Within PBEsol, rhombohedral Zn₃Al₂O₆ (zinc aluminum oxide) [R3m] is found to have an effective mass of electrons of 0.28 m₀.
Within LDA, orthorhombic ordered Sn₀.₅Ge₀.₅O₂ [Pmn2₁] (under uniaxial strain of +1.5% in the [100] direction) is found to have an effective mass of electrons of 0.20 m₀.
trigonal GeSi₂ [P3̄m1] (biaxially strained by -2% in the (0001) plane) was studied in LDA, where its effective mass of electrons equals 0.27 m₀.
Within r2SCAN, trigonal Al₆PAs₃Sb₂ [P3m1] is found to have an effective mass of electrons of 0.17 m₀.
ZnSnS3 [R-3] was studied in PBE+D3(BJ), where its effective mass of electrons equals 0.13 m₀.
tetragonal Hg₂PbS₂Se [I4̄m2] was studied in PBE+D3(BJ), where its effective mass of electrons equals 0.30 m₀.
Al4As3Sb [Cm] (+3% biaxial strain in the (010) plane) was studied in PBEsol, where its effective mass of electrons equals 0.09 m₀.
Sc2AlN3 [Immm] (+3% biaxial strain in the (001) plane) was studied in PBEsol (remark: doubtful), where its effective mass of electrons equals 0.32 m₀.
Within PBE, hexagonal ZnPbS₂ (zinc lead sulfide) [P6̄m2] (remark: doubtful) is found to have an effective mass of electrons of 0.24 m₀.
Within PBE, SrMgOS [R3m] (at 12 GPa) (remark: doubtful) is found to have an effective mass of electrons of 0.36 m₀.
tetragonal ordered Hf₀.₇₅Ti₀.₂₅O₂ [P4/mmm] (using the Hf₃ZrO₈ cell parameters) was studied in PBE (remark: doubtful), where its effective mass of electrons equals 2.25 m₀.
trigonal ordered In₀.₅Ga₀.₅S₀.₂₅Se₀.₇₅ [P3m1] (biaxially strained by -1% in the (0001) plane) was studied in r2SCAN+D3(BJ), where its effective mass of electrons equals 0.16 m₀.
Within r2SCAN, monoclinic YInSi₂O₇ [C2] is found to have an effective mass of electrons of 0.47 m₀.
rhombohedral InSbSe₃ [R3m] was studied in mBJ, where its effective mass of electrons equals 0.21 m₀.
Within PW91, monoclinic ordered AlP₀.₂₅As₀.₇₅ [Cm] (using the Ga₄PAs₃ cell parameters) (remark: doubtful) is found to have an effective mass of electrons of 0.33 m₀.
monoclinic LaScBr₄Cl₂ [Pm] (under uniaxial strain of +1.5% in the [001] direction, other dimensions fixed) was studied in PW91, where its effective mass of electrons equals 1.89 m₀.